r2SCAN+D4 gives PtTe in R-3m a net magnetization of 0.00 μB/atom.

r2SCAN+rVV10 gives magnesium tellurite (MgTeO<sub>3</sub>) in Pnma a net magnetization of 0.00 μB/atom.